Computed values

transition-state theory on r²SCAN+rVV10 predicts that the reaction Si-CH3 + NH3 → Si-NH2 + CH4 of one molecule with one Si-CH3 bond in a-SiCN:H (39 at.% H, Si36N22C28H54) (single site chosen for a low-energy product: bond length 1.85 Å, Si under attack with 2 N and 2 C neighbors, departing C with 3 H and 1 Si neighbors and angles to the bond of 108°, 110° and 114°) (remark: not checked against measurements; the glass is a bond-switching model; no tunnelling or back reaction) has a base-10 logarithm of the ZPE-inclusive rate prefactor in s⁻¹ at 900 °C of 12.1.

transition-state theory on r²SCAN+rVV10 gives the reaction Si-O + NH3 → Si-NH2 + H-O of one molecule with one Si-O bond in porous OSG (SiCOH) with CH3/Si = 2/3 (Si27C18O45H54 cell) (for one representative 1.63 Å Si–O bond, attacked Si coordinated by 4 O, leaving O by 2 Si, Si–O–Si angle 137°) (remark: not checked against measurements; the glass is a bond-switching model; rough, as the saddle's unstable mode wasn't resolved; no tunnelling or back reaction) a base-10 logarithm of the ZPE-inclusive rate prefactor in s⁻¹ at 900 °C of 12.0.